compound, symmetry, system, measured, method, result
stannite-type Cu2GeHgS4, -, +0.5% biaxial strain in the (110) plane, "unstrained Cu2GeHgS4 (stannite, I-42m): a = 5.487, c = 10.543 Å (300 K), density = 5.53 g/cm³ (300 K, X-ray)", DFT (r2SCAN), unit-cell edge length a 5.510 angstrom; cell parameter along the c axis 10.55 angstrom; D_calc 5.482 g/cm3; avg. NN distance rNN 2.308 angstrom; shortest Hg nearest-neighbour distance 2.570 angstrom; longest Hg bond length in the first coordination shell 2.573 angstrom
AuB4Ba2Pt2Rh, C222, -, -, DFT (r2SCAN), ΔHf -0.30 eV/atom
NiCuP2, P-3m1, -, -, GAM, lowest optical phonon frequency at Γ (imaginary shown as negative) 33.56 1/cm
zincblende GeSi, -, -, -, DFT (r2SCAN), unit-cell edge length a 5.543 angstrom; D_calc 3.927 g/cm3; avg. NN distance rNN 2.400 angstrom; smallest separation between any silicon atom and another atom 2.400 angstrom
Hf2LiNZr, P4/mmm, -, -, r2SCAN-L, ΔHf -0.59 eV/atom
Al2GaP3, P3m1, at 4 GPa, -, hybrid DFT (HSE06), calculated minimum direct band gap 3.264 eV
8H-CSi, -, +0.5% biaxial strain in the (0001) plane, -, GFN1-xTB (tight binding), strain energy per atom 0.858 meV per atom; average of the two in-plane principal stresses (tension taken as positive) 2.421 GPa
SeTe2Zr3, R32, -, -, DFT-LDA, volume 21.7 Å^3/atom
As3Ga4N, Amm2, -, -, DFT (r2SCAN), D_calc 5.478 g/cm3; avg. NN distance rNN 2.213 angstrom; unit-cell edge length a 3.813 angstrom; unit-cell edge length b 7.642 angstrom; cell parameter along the c axis 10.77 angstrom; average Ga-site bond length (first coordination sphere) 2.237 angstrom
CaCoFePSi, Imm2, -, -, PBEsol+DMFT, max. long-lived d moment (PM state) 0.155 Bohr magnetons; largest equal-time local magnetic moment of any d shell 1.672 Bohr magnetons; quasiparticle mass enhancement 1/Z 1.264
Mo3Nb, P4/mmm, -, -, DFT (r2SCAN), calculated VBM–CBM gap 0.00 eV
AgBaGe3, I4mm, -, -, DFT (r2SCAN), D_calc 6.674 g/cm3; avg. NN distance rNN 2.825 angstrom; unit-cell edge length a 4.672 angstrom; cell parameter along the c axis 10.56 angstrom; Ag-site bond length averaged over the 5 nearest neighbours 2.657 angstrom